Simulation summary

According to r²SCAN, orthorhombic CuYBaSeS<sub>2</sub> in Cmcm, No. 63 (remark: has imaginary modes) has a most negative vibrational frequency of the lattice of -25 cm^-1, a highest phonon frequency ω<sub>max</sub> of 291 cm^-1 and an ω<sub>LO</sub>,max at Γ of 291 cm^-1.